DFT results

cubic Al3 Ga1 P4 in P-43m, point defect S(P), an ordered alloy | DFT-HSE06 (remark: a further charge may be stable; this method missed its lab check) | maximum stable charge state 1 e | minimum stable charge state 0.00 e
rhombohedral dibismuth tritelluride in R-3m, point defect Ru(Bi) | DFT-HSE06 (remark: this method missed its lab check) | maximum stable charge state 0.00 e | minimum stable charge state -1 e
tetragonal magnesium difluoride, point defect O(F) | DFT-HSE06 (remark: the carriers may be the host's own; a charge may not be stable; a further charge may be stable; not checked against measurements) | maximum stable charge state 3 e
clausthalite (lead monoselenide), point defect As(i) | DD-RSH-CAM (remark: a lower state may be missing; a charge may not be stable; a further charge may be stable; this method missed its lab check) | maximum stable charge state 3 e
triclinic Ge4 S3 Se1 in P-1, point defect Sb(S), an ordered alloy, on the 2i site with 3 Ge neighbours at a mean 2.44 Å | DD-RSH-CAM (remark: a charge may not be stable; a further charge may be stable; this method missed its lab check) | maximum stable charge state 1 e
cubic gallium monophosphide, point defect Cd(Ga) | r2SCAN with HSE06 band edges (remark: this method missed its lab check) | maximum stable charge state 0.00 e | minimum stable charge state -1 e
stibnite diantimony trisulfide in Pnma, point defect Pd(i) | DFT-HSE06 (remark: a lower state may be missing; a charge may not be stable; a further charge may be stable; this method missed its lab check) | maximum stable charge state 4 e
Al8SbAs7 in F-43m, Sr on Al's site, an ordered alloy, on the 16e site with 4 As neighbours at a mean 2.48 Å | DD-RSH-CAM (remark: a further charge may be stable; this method missed its lab check) | maximum stable charge state 0.00 e | minimum stable charge state -1 e
monoclinic Al3 N4 Y1 in Cm, point defect Nb(Y), an ordered alloy | DD-RSH-CAM | maximum stable charge state 2 e | minimum stable charge state 0.00 e
ferroelectric LiNbO3 in R3c, Se on O's site | DFT-HSE06 (remark: a further charge may be stable) | maximum stable charge state 4 e | minimum stable charge state 0.00 e
cubic Al4 As1 Sb3 in P-43m, point defect Si(Sb), an ordered alloy | r2SCAN+rVV10 with HSE06 band edges (remark: this method missed its lab check) | maximum stable charge state 0.00 e | minimum stable charge state -1 e
GaAlSb2 in P-4m2, Ge on Al's site, an ordered alloy | DFT-HSE06 (remark: this method missed its lab check) | maximum stable charge state 1 e | minimum stable charge state 0.00 e
zincblende boron monoarsenide, point defect Te(As) | r2SCAN with HSE06 band edges (remark: a further charge may be stable; this method missed its lab check) | maximum stable charge state 1 e | minimum stable charge state 0.00 e
alpha-dibismuth triselenide, substitutional vanadium impurity at the bismuth site | r2SCAN+rVV10 with HSE06 band edges (remark: a charge may not be stable; this method missed its lab check) | maximum stable charge state 1 e
macedonite (lead(II) titanate), point defect Re(Ti) | DD-RSH-CAM | maximum stable charge state 3 e | minimum stable charge state 0.00 e
cubic Al1 Ga3 P4 in P-43m, point defect Pd(Ga), an ordered alloy | DFT-HSE06 | maximum stable charge state 1 e